First-principles data

magnesium silver gallium telluride (Mg2AgGaTe4) (I-42m, No. 121), under uniaxial strain of +4.5% in the [001] direction by HSE => volume 33 Å³ per atom